Within r²SCAN+D3(BJ), a (010)-oriented surface of ScO₂ [C2/m] (t_film = 10.1 Å) is found to have a VBM depth below vacuum of 4.88 eV.
A (0001)-oriented surface of CmCl₃ [P6₃/m] (t_film = 8.2 Å) was studied in r2SCAN, where its VBM depth below vacuum equals 7.28 eV.
Within HSEsol, a (001) film of ScSe2 (about 10 Å thick, with Te for the outermost Se) is found to have a VBM depth below vacuum of 4.77 eV.
Within r²SCAN+SOC, a (101̄0)-oriented surface of beta-SrCN₂ (t_film = 6.8 Å) is found to have a VBM depth below vacuum of 5.15 eV.